First-principles data

rhombohedral BiAuS2 (space group R-3m) | WC | lowest q = 0 optical phonon frequency ν_opt (minus sign if imaginary): 42.31 cm-1